Simulation summary

According to PET-OMat-S+D3(BJ) (machine-learned potential), zinc metatitanate (ZnTiO3) (space group Pna21, orthorhombic) (-1.5% biaxial strain in the (001) plane) (remark: without LO-TO splitting) has a top zone-centre optical mode of 769 cm^-1.